Within PBEsol, NbBC (space group P-6m2, no. 187) (remark: doubtful: the cell and its end members may not have kept one structure) is found to have an energy relative to the composition-weighted average of NbB₂ and NbC₂ in their P63/mmc forms of -247.6 meV per atom. Within MS-B86bl, Nb₄BC₇ (space group P-6m2, no. 187) (remark: doubtful: the cell and its end members may not have kept one structure) is found to have an energy relative to the composition-weighted average of NbB₂ and NbC₂ in their P63/mmc forms of -60.78 meV per atom.